First-principles data

formula & space group & theory & computed minimum direct band gap [eV] \\
\hline
U$_2$Ni$_6$O$_{11}$ & I4/mmm & r²SCAN+U & 1.61 \\
SiNH & Iba2 & HSE06 & 6.73 \\
ScRb$_3$Br$_6$ & Fm$\bar{3}$m & r²SCAN+rVV10 & 3.77 \\
rubidium dititanate & C2/m & r²SCAN+rVV10 & 3.89 \\
Si$_2$H$_6$ClF & Pc & r²SCAN+rVV10 & 6.18 \\
SnAg$_2$Te$_3$ & Cc & HSE06 & 0.41 \\
Hf$_2$LuNaO$_6$ & R3 & HSE06 & 6.38 \\
Ge$_2$SiO$_6$ & Pmc2$_1$ & HSE06 & 4.51 \\